Simulation summary

PBEsol on r²SCAN geometries predicts that indium diffusion via vacancies in Pd2Si (P-62m) (Pd sublattice, paired with V_Pd, rich limits at the elemental references or the onset of spontaneous vacancy formation, other compounds not considered) (remark: the same calculation in r2SCAN missed its lab check; diffusion in real samples may be far faster) has an activation energy for diffusion including vacancy formation in the palladium-rich limit of 2.89 eV and an activation energy for diffusion including vacancy formation in the silicon-rich limit of 1.75 eV.
r²SCAN+rVV10 predicts that the band of the symmetric N-H stretch of weakly hydrogen-bonded NH2 bonded to Ga (2 modes per cell) at the reacting site before the step N-H* + SiMe3(NMe2) → N-SiMe3* + HNMe2 on NH2/H-terminated GaN(10-10) (one NH2 on each surface Ga, one H on each surface N) (computational cell 1.0 nm² in area) has an intensity-weighted harmonic frequency ΣI_iω_i/ΣI_i of 3394 cm-1 and a harmonic wavenumber with deuterium substituted for hydrogen of 2458 cm-1.
RPBE//rev-vdW-DF2 gives *NH2 + *O → *NH + *OH over Si-terminated HfSi(210) (cell axes b < c < a) (remark: not checked against measurements) a Δ_rE for separately adsorbed species of 0.04 eV.
HSE06 on r²SCAN geometries predicts that a Ga atom (bonded to 4 O; 2.43 Å from the defect) at an O vacancy holding two H (charge +2; as one H on metal and a hydroxyl; the missing O was bonded to 1 In, 1 Ga and 1 Zn; nearest metals Ga at 2.0 Å, In at 2.2 Å, Zn at 2.2 Å, Ga at 3.2 Å and Ga at 3.8 Å) in amorphous In-Ga-Zn-O (In:Ga:Zn = 1:4:1) (remark: such values missed their lab check; a learned potential made the glass; the sign means little, as η is near 1) has a nuclear quadrupole coupling constant C_Q of ⁷¹Ga of -22.8 MHz.